DFT results

Q: What does DFT (PBEsol) give for the (11-20) surface of NiF3 (R-3) (12.0 Å film)?
A: The mean nearest-neighbour distance is 1.821 angstrom, the distance between the top and bottom atomic planes of the slab is 11.71 angstrom and the smallest interatomic separation is 1.719 angstrom.

Q: What does HSE06 hybrid DFT give for a (11-20)-oriented surface of In2O5Zn2 (R3m, rhombohedral) (slab thickness = 3.4 Å)?
A: The mean nearest-neighbour distance is 1.970 angstrom, the distance between the top and bottom atomic planes of the slab is 2.119 angstrom and the smallest interatomic separation is 1.888 angstrom.

Task: estimate the r2SCAN meta-GGA result for a (11-20)-oriented surface of BaInPt2 (R-3m, rhombohedral) (slab thickness = 9.3 Å).
Answer: mean nearest-neighbour distance 2.815 angstrom, distance between the top and bottom atomic planes of the slab 7.233 angstrom and smallest interatomic separation 2.669 angstrom

Q: What does r2SCAN meta-GGA give for a (11-20)-oriented surface of BaO2Sr (P-6m2, hexagonal) (slab thickness = 9.1 Å)?
A: The mean nearest-neighbour distance is 2.489 angstrom, the distance between the top and bottom atomic planes of the slab is 7.626 angstrom and the smallest interatomic separation is 2.394 angstrom.

Task: estimate the DFT (PBEsol) result for a (110)-oriented surface of Fe2MnNi2Pt (P4mm, tetragonal) (slab thickness = 5.6 Å) (remark: not the ground state).
Answer: mean nearest-neighbour distance 2.447 angstrom, distance between the top and bottom atomic planes of the slab 4.234 angstrom and smallest interatomic separation 2.365 angstrom

Task: estimate the r2SCAN meta-GGA result for the (100) surface of Sc2Ag2Al (Cmmm) (8.8 Å film).
Answer: mean nearest-neighbour distance 2.773 angstrom, distance between the top and bottom atomic planes of the slab 6.779 angstrom and smallest interatomic separation 2.710 angstrom

Task: estimate the rVV10 result for a freestanding sheet of ClErS (Pmmn, orthorhombic) (N = 2 layers) (remark: doubtful: the run may have ended in a false, metastable or unconverged electronic or spin state).
Answer: mean nearest-neighbour distance 2.678 angstrom, vertical height h between the lowest and highest atoms 13.14 angstrom and average interlayer distance d 7.313 angstrom

Task: estimate the HSE06 hybrid DFT result for a (010)-oriented surface of AgScSe2 (P2_12_12_1, orthorhombic) (slab thickness = 9.8 Å).
Answer: mean nearest-neighbour distance 2.587 angstrom, distance between the top and bottom atomic planes of the slab 10.24 angstrom and smallest interatomic separation 2.517 angstrom